DFT results

HSE06 on r2SCAN geometries predicts that an O atom (bonded to 2 In, 1 Ga and 1 Zn at 1.86 to 2.53 Å) in amorphous InGaZnO4 of low density (5.24 g/cm³) (defect-free, quenched sample 3) (remark: such values missed their lab check; a learned potential made the glass) has a ¹⁷O C_Q of -3.81 MHz.